Computed values

Formula & Symmetry & System & Theory & Result & experimental value \\
\hline
Sr2Zn3Ge & Cm, No. 8 & wavelength: 1000, thickness: 10 & r²SCAN & least plasma energy over polarisations 2.72 eV; ratio of the second-greatest to the greatest of the three principal plasma energies 0.84; reflectance at 1000 nm 52 %; plasmonic quality −ε1/ε2 at 1000 nm 0.00; lightness L* 78; redness a* -2 & - \\
MgCdZn2Te4 & I-4, No. 82 & - & HSE06 & calculated band gap 2.22 eV & - \\
thortveitite-type Cd2As2O7 & - & - & HSE06, of the electrons alone, at long wavelengths & birefringence 0.037; refractive index 1.788 & - \\
ScZr2In & I4/mmm, No. 139 & (112) surface plane & PBEsol & work function 4.00 eV & - \\
Sr2VCl6 & C2/m & - & r2SCAN+U+rVV10 & density 3.04 g/cm³; energy above competing phases 88 meV/atom & - \\
xenotime-type ScPO4 & - & - & HSE06 & calculated least direct gap 6.99 eV & - \\
Cs2Se & Pnma, No. 62 & - & a photodiode's simulation (drift-diffusion, with HSE06's gap and AMSET on r2SCAN's bands) & bandwidth-efficiency product 0.00 GHz; quantum efficiency at 670 nm 0.00 % & - \\
La3O3Se & R-3, No. 148 & (11-23) surface plane & r²SCAN & ionization energy 2.35 eV & - \\
AgCuCdSiSe4 & I-4, No. 82 & - & HSE06 & calculated least direct gap 1.37 eV; calculated band gap with spin-orbit coupling 1.30 eV & - \\
CaLa4Mo2O12 & C2/m, No. 12 & - & r2SCAN+U & magnetic moment 0.00 μB per atom & - \\
In4Se3 & Pnnm, No. 58 & - & HSE06 with spin-orbit coupling & share of Rashba's pattern in the conduction edge's spins in HSE06 0.00 %; valley splitting of the valence edge in HSE06 0.000 meV; excess of the least direct gap over the band gap with spin-orbit coupling in HSE06 0.02 eV & - \\
ZrSe3 & P21/m, No. 11 & - & HSE06, with r2SCAN's spin-orbit correction & calculated band gap in the photodiode 0.97 eV & - \\
YRh2B2C & I4/mmm, No. 139 & - & r²SCAN & magnetic moment 0.00 μB per atom & - \\
Ca2GeO4 & Pnma, No. 62 & temperature: 300 & Boltzmann equation in the hybrid HSE06 & mean lattice thermal conductivity at 300 K by the Boltzmann equation in HSE06 6.40 W/(m K); lattice thermal conductivity in its worst direction at 300 K by the Boltzmann equation in HSE06 4.67 W/(m K); ratio of the best direction's lattice thermal conductivity to the worst's at 300 K by the Boltzmann equation in HSE06 1.60; mean width of the phonons, as a share of their frequency, at 300 K by the Boltzmann equation in HSE06 1.70 %; share of the lattice thermal conductivity that is tunnelling between modes at 300 K by the Boltzmann equation in HSE06 6.00 % & Ca2GeO4 (cunyite, Pnma): thermal conductivity 0.03 W/(cm K) (298 K, Cr4+-doped laser crystal) \\
Hf6N5 & C2/m, No. 12 & - & r²SCAN & density 13.68 g/cm³; energy above competing phases 37 meV/atom; cohesive energy 7.45 eV/atom; states at Fermi level 0.34 per eV per atom & - \\
Ta2Mo2C3 & R-3m, No. 166 & - & r²SCAN & resistivity at 300 K of a square wire 8 nm wide in r2SCAN 26.6 μΩ cm & - \\
CaPtCd2 & Pnma & - & r²SCAN & density 8.53 g/cm³; energy above competing phases 7 meV/atom; cohesive energy 3.10 eV/atom; states at Fermi level 0.46 per eV per atom & - \\
Mg2Al2Te2Se3 & P-3m1 & - & rev-vdW-DF2 & magnetic moment 0.00 μB per atom & - \\
Al2SeS2 & I41md, No. 109 & - & r2SCAN+rVV10 & hydrostatic piezoelectric coefficient 1.7 pC/N; least principal strain coefficient in a field along the polar axis -2.2 pC/N; largest piezoelectric shear coefficient 5.1 pC/N; largest coupling of a shear thickness vibration 1.2 % & - \\
zinc-blende BeSe & F-43m & - & r2SCAN, at 300 K with vibrations & volume at 300 K with vibrations by r2SCAN 17.42 Å³ per atom & - \\
Gd7Ni2Te2 & Imm2, No. 44 & - & r²SCAN & formation energy -0.70 eV per atom & - \\
AgCd2AlSe4 & I-42m, No. 121 & - & r2SCAN's bands fitted to HSE06's (with spin-orbit coupling) & band gap of the bands used, in HSE06 with spin-orbit coupling 1.80 eV & - \\
In4(P2S6)3 & P21/c, No. 14 & - & strained cells' levels (r2SCAN, without spin-orbit coupling) & holes' deformation potential 0.8 eV & - \\
U2Co2In & P4/mbm & - & r²SCAN & magnetic moment 0.63 μB per atom & - \\
Bi2TiO5 & Cmc21 & - & DD-r2SCANH with spin-orbit coupling & calculated band gap 4.20 eV & - \\
chalcopyrite CuAlTe2 & - & - & r2SCAN's bands fitted to HSE06's (with spin-orbit coupling) & band gap of the bands used, in HSE06 with spin-orbit coupling 2.05 eV & - \\
Pm3Tm & P63/mmc, No. 194 & - & r²SCAN & volume 34.3 Å³ per atom & - \\
orthorhombic ZnSnN2 & Pna21, No. 33 & temperature: 300, mass of: Sn, mass: 28.1 & Boltzmann equation in r2SCAN, with Sn's mass set to 28.1 & share of the lattice thermal conductivity that is tunnelling between modes at 300 K by the Boltzmann equation in r2SCAN, with one element's mass changed 0.52 %; share of the heat-carrying phonons' scattering that is by four-phonon collisions at 300 K by the Boltzmann equation in r2SCAN, with one element's mass changed 4.6 %; free path beyond which half of the heat is carried at 300 K by the Boltzmann equation in r2SCAN, with one element's mass changed 416.3 nm; lattice thermal conductivity along a at 300 K by the Boltzmann equation in r2SCAN, with one element's mass changed 33.73 W/(m K); lattice thermal conductivity along b at 300 K by the Boltzmann equation in r2SCAN, with one element's mass changed 34.27 W/(m K); lattice thermal conductivity along c at 300 K by the Boltzmann equation in r2SCAN, with one element's mass changed 37.03 W/(m K) & - \\
KP & P212121, No. 19 & - & r2SCAN+rVV10 & formation energy -0.56 eV per atom & - \\
CsBaCoF6 & F-43m, No. 216 & - & r2SCAN+U & shear modulus 17 GPa; Young's modulus 46 GPa & - \\
Sc3MgRh2 & P4/mmm, No. 123 & - & r²SCAN & bulk modulus 86 GPa & - \\
CuTl2P & R3m & - & optB86b-vdW & magnetic moment 0.00 μB per atom & - \\